DFT results

Calculations on P21/c monoclinic Hf$_{0.5}$Zr$_{0.5}$O$_{2}$ with 6.25% Gd and 6.25% Sc cation-site substitution and 3.12% compensating O-site vacancies (0 GPa, Hf$_{14}$Zr$_{14}$Gd$_{2}$Sc$_{2}$O$_{62}$ quasirandom supercell, single configuration) with PBEsol (remark: not checked against measurements) yield an ε$_{∞}$ (mean) of 4.98.
With ωB97M-V//ωB97X-D3(BJ), we obtain for the gas-phase ion-pair formation e⁻ + TaCl3(OtBu) → TaCl2(OtBu)⁺ + Cl⁻ + e⁻ (remark: not checked against measurements) an E$_{th}$ (thermochemical, 0 K) of 7.40 eV.